Calculated properties

crystal & space group & system & functional & remark & lowest principal component of the activation elastic dipole tensor, transition state minus the orientation average of the ground state (positive if the crystal expands) [eV] & intermediate principal value of the saddle-point elastic dipole tensor relative to the orientation-averaged ground state (positive = expansive) [eV] & largest principal value of the saddle-point elastic dipole tensor relative to the orientationally averaged ground-state dipole tensor (positive for lattice expansion) [eV] \\
\hline
hexagonal La$_{2}$O$_{3}$ & P$\bar{3}$m1 & $\mathrm{Sb_{i}}$ migration, path: the lowest for long-range travel within one plane, charge -1 & r2SCAN & not checked against measurements & 1.3 & 2.7 & 12.1 \\
wurtzite AlN & P6$_{3}$mc & $\mathrm{Zn_{i}}$ migration, path: the lowest for long-range travel within one plane, charge 0 & r2SCAN & a rival form or path lies close; not checked against measurements & -1.3 & 1.4 & 5.0 \\